First-principles data

r2SCAN+rVV10 gives hexagonal Ba$_2$PdAuSb$_2$ (P$\bar{6}$m2) a N(E$_F$) including spin-orbit coupling of 0.23 per eV per atom.
r2SCAN+rVV10 gives monoclinic Ce$_2$PuI$_6$ (C2/m) a ΔE$_f$ of -1.5 eV/atom.
HSE06 predicts that rhombohedral Rh$_2$Se$_3$ (R$\bar{3}$c) has a calculated bandgap of 0.3 eV.
r2SCAN gives orthorhombic Ta$_2$Rh$_3$ (Fdd2) a g(E$_F$) of 0.67 per eV per atom.